CaF2 [Fm-3m], C on F's site
functional: HSE
nearest-neighbour distance d$_{NN}$ of C (neighbour: F), charge +1: 1.45 Å
C dopant offset from the lattice site at q = +1: 0.37 Å
nearest-neighbour distance d$_{NN}$ of C (neighbour: Ca), charge -1: 2.35 Å
C dopant offset from the lattice site at q = -1: 0.00 Å
nearest-neighbour distance d$_{NN}$ of C (neighbour: Ca), charge -2: 2.26 Å
C dopant offset from the lattice site at q = -2: 0.00 Å